GaAl3O6 in R32, R32 order with 50% unlike pairs; PBE+D3 (remark: doubtful: it includes the strain energy of another functional's geometry); energy per atom referenced to the R3 atomic arrangement: 9.038 meV per atom